First-principles data

Calculations on an oxygen–nitrogen defect pair (O<sub>i</sub>–N<sub>C</sub>) in 4H-SiC in P6<sub>3</sub>mc (4H polytype, charge -1, Cs symmetry, atom: the defect's O, with 3 Si as neighbours) with DFT-r2SCAN (remark: further local modes may be missing) yield a highest local vibrational mode (LVM) frequency with only this atom allowed to move of 871 cm-1, an Einstein wavenumber along the intermediate principal axis (all other atoms fixed) of 708 cm-1 and an Einstein-oscillator wavenumber ν̃_E for one atom vibrating along its axis of smallest force constant in an otherwise rigid lattice of 463 cm-1.
Calculations on interstitial Fe next to interstitial H in diamond cubic Si in Fd-3m (charge +1, Cs symmetry, atom: the defect's H, with 2 Si as neighbours) with DFT-r2SCAN yield a highest local vibrational mode (LVM) frequency with only this atom allowed to move of 1384 cm-1, an Einstein wavenumber along the intermediate principal axis (all other atoms fixed) of 1240 cm-1 and an Einstein-oscillator wavenumber ν̃_E for one atom vibrating along its axis of smallest force constant in an otherwise rigid lattice of 434 cm-1.